Calculated properties

Calculations on a Cl atom (in Cl4Ta; bonded to Ta, and to Zr of the surface; accepting an H bond from O; Cl-Ta 2.47 Å, Cl-surface Zr 2.68 Å) of the adsorbed product of the step O-H* + TaCl5 → O-TaCl4* + HCl on hydroxylated (1̄11) face of monoclinic-phase ZrO₂ bearing 4.5 bridging OH groups per square nanometer (θ = 0.75 nm⁻²) with HSE06 ΔSCF on r2SCAN+rVV10 geometries (remark: not checked against measurements; the product may have lower forms) yield a core-level Cl 2p3/2 binding-energy shift (relative to Cl bonded to Ta in gaseous TaCl5, a mean over 5 such atoms) of -2.27 eV.